First-principles data

Formula & Space group & Theory & E_form [eV atom⁻¹] \\
\hline
RbPN2 & Fd-3m & HSE06 & -0.5 \\